Computed values

Calculations on an O atom (bonded to 1 In, 1 Ga and 1 Zn at 1.87 to 2.11 Å) in melt-quenched amorphous InGaZnO4 (quench rate 270 K/ps) (pristine, quenched model 5) with HSE06 on r²SCAN geometries (remark: such values missed their lab check; a learned potential made the glass) yield a ¹⁷O quadrupolar coupling constant C_Q of 6.51 MHz.